Task: estimate the PBEsol result for La6MoO12 [R-3].
Answer: calculated smallest direct gap 2.472 eV